- MgSc6Ir5 (Immm): SevenNet-0 (machine-learned potential) lowest optical phonon at the zone centre (negative if imaginary) 47.52 cm⁻¹
- Ta3W2Mo (P4/mmm): EAM (force field) lowest optical phonon at the zone centre (negative if imaginary) 79.56 cm⁻¹
- ZrSn4S10 (C2/m): rVV10 lowest optical phonon at the zone centre (negative if imaginary) 34.36 cm⁻¹
- Pr2Pt2In (P4/mbm): PET-OMat-S (machine-learned potential) lowest optical phonon at the zone centre (negative if imaginary) 40.01 cm⁻¹
- CaSb2F12 (P-1): rVV10 lowest optical phonon at the zone centre (negative if imaginary) 48.98 cm⁻¹
- Hf5In3 (P4/mmm): MACE-MPA-0 (machine-learned potential) lowest optical phonon at the zone centre (negative if imaginary) 41.88 cm⁻¹
- Cd3ZnS3Te (P3m1): DFT (PBEsol) lowest optical phonon at the zone centre (negative if imaginary) 23.33 cm⁻¹
- LaNiCuGa (R3m): DFT (PBEsol) lowest optical phonon at the zone centre (negative if imaginary) 85.77 cm⁻¹
- Ta4GaAlC2 (P-6m2): PET-OMAD-S (machine-learned potential) lowest optical phonon at the zone centre (negative if imaginary) 60.20 cm⁻¹
- CoAuSn4 (P4/mmm): PET-OMat-S (machine-learned potential) lowest optical phonon at the zone centre (negative if imaginary) 41.51 cm⁻¹
- CoNiGeSi (Pmm2): DFT (PBEsol) lowest optical phonon at the zone centre (negative if imaginary) 148.1 cm⁻¹
- Cd3Zn3S4Se2 (C2): Stillinger-Weber (force field) lowest optical phonon at the zone centre (negative if imaginary) 95.72 cm⁻¹